Calculated properties

At the RPBE on rescaled r²SCAN geometries level, diffusion of interstitial argon in hexagonal tantalum(III) nitride in P-62m, No. 189 (the diffusing argon pushes a host nitrogen atom off its site and takes its place along the way) (remark: not checked against measurements; the small cell strains the interstitial, raising its energy; the small cell strains the saddle, raising its energy; a lower path may have been missed) shows a classical migration barrier in the [001] direction (no zero-point correction) of 2.88 eV and an E_m along [001] (incl. r2SCAN ZPE) of 2.85 eV.